Computed values

[DFT-r2SCAN] K2AuAl3Te6 in C2/c: largest eigenvalue of κ_lat (r2SCAN, phonon BTE, T = 300 K) = 0.47 W m⁻¹ K⁻¹